First-principles data

Within r2SCAN, from the Fermi surface, Bi2La3Se (space group Immm) is found to have a mean plasma frequency of 3.09 eV.

wolframite-type GaO4Ta (space group P2/c) (temperature: 300) was studied in Boltzmann equation in the hybrid HSE06, where its direction-averaged lattice thermal conductivity κ_lat at 300 K from the HSE06 phonon BTE equals 9.07 W m⁻¹ K⁻¹, its phonon thermal conductivity κph in the direction where it is lowest, from the Boltzmann equation with HSE06 at 300 K equals 6.45 W m⁻¹ K⁻¹, its HSE06 Boltzmann-transport lattice thermal conductivity anisotropy (highest/lowest direction) at 300 K equals 1.73, its mean ratio of phonon linewidth to phonon frequency at 300 K from the Boltzmann equation with HSE06 force constants equals 1.95 % and its ratio of coherences' conductivity κC to total lattice thermal conductivity at 300 K (Boltzmann equation, HSE06) equals 5.25 %.

Within r2SCAN0, Sr3GeO5 (space group P4/ncc) is found to have an E_form of -2.80 eV/atom.

AgBiO2 (space group P2_1/m) was studied in a fit to the RPA's screening (on r2SCAN's bands), where its range-separation parameter μ equals 1.30 Å⁻¹.